DFT results

SrReO₃ (P6₃mc) by r²SCAN -> density of states within about 0.2 eV of the Fermi level 0.423 states/eV per atom
GeY2S4 (I-4m2) by GGA-PBE -> calculated smallest direct gap 1.413 eV